Simulation summary

The reaction O-H* + O-GaEt2* → (O)2GaEt* + C2H6 (later ligand exchange; following O-H* + GaEt3 → O-GaEt2* + C2H6; the grafted Ga is bonded to one O and one OH of the surface) on OH-terminated β-Ga2O3(010) with 5.8 terminal OH/nm² plus 5.8 bridging OH/nm² (1.37 nm² supercell) was studied in transition-state theory on HSE06-D3(BJ)//r2SCAN+rVV10 (remark: r2SCAN+rVV10 missed its lab check on barriers), where its log k (base 10, s⁻¹), 100 °C equals 4.9, its log k (base 10, s⁻¹), 200 °C equals 6.7, its log k (base 10, s⁻¹), 300 °C equals 7.8 and its log k (base 10, s⁻¹), 400 °C equals 8.6.

Within transition-state theory on ωB97M-V//r2SCAN+rVV10, the etch step (*Ge)2(*GeH)Ge(OH) + HF(g) + H2O(g) → (*Ge)2(*GeH)GeF + H2O(g) + H2O(g) (HF replacing OH, with H2O as the proton's relay) on Ge(100)-(2×1) with one OH and one H on each dimer, all OH on the same side of the dimer row (at a site where one Ge atom starts bonded to O at 1.80, Ge at 2.44, Ge at 2.45, Ge at 2.51 Å, 1.28 nm² cell) (remark: r2SCAN+rVV10 missed its lab check on barriers; the products lie above the transition state) is found to have a log10 of the rate coefficient in s⁻¹ for crossing the activation barrier from the adsorbed state, 25 °C of 2.8, a log10 of the rate coefficient in s⁻¹ for crossing the activation barrier from the adsorbed state, 250 °C of 6.9 and a log10 of the rate coefficient in s⁻¹ for crossing the activation barrier from the adsorbed state, 600 °C of 9.0.

The reaction SiHCl3(g) → SiHCl2* + Cl* (dissociative adsorption; SiHCl2 goes to the C atom and Cl to the Si atom) at the two atoms of one dimer (bare Si and bare C) on H-terminated Si(001)-(2×1) except at the reaction site (2.36 nm² supercell) was studied in transition-state theory on ωB97M-V//r2SCAN+rVV10 (remark: r2SCAN+rVV10 missed its lab check on barriers), where its lg(k/s⁻¹), adsorbed state → TS, at 800 °C equals 11.0 and its lg(k/s⁻¹), adsorbed state → TS, at 1000 °C equals 11.1.

The reaction C2H5* + H* → C2H6(g) (recombinative desorption) at two neighbouring top atoms (Ga-C2H5 and Ga-H) on GaN(0001) with H background coverage around the reaction site (H coverage of 3/4 monolayer, surface supercell of 1.05 nm²) was studied in transition-state theory on rev-vdW-DF2//r2SCAN+rVV10 (remark: r2SCAN+rVV10 missed its lab check on barriers), where its log k (base 10, s⁻¹), 700 °C equals 2.2, its log k (base 10, s⁻¹), 900 °C equals 4.1 and its log k (base 10, s⁻¹), 1100 °C equals 5.5.